Computed values

As₇BGa₅In (space group R3m) by LDA => computed band gap 0.00 eV